According to r²SCAN, MgS4Zn3 (space group P3m1) (remark: without LO-TO splitting) has a highest-frequency Γ mode without LO–TO splitting of 392 cm^-1.
At the r²SCAN level, MgS6Sr5 (space group C2/m) (+1.2% uniaxial deformation along [010]) (remark: without LO-TO splitting) shows a highest-frequency Γ mode without LO–TO splitting of 264 cm^-1.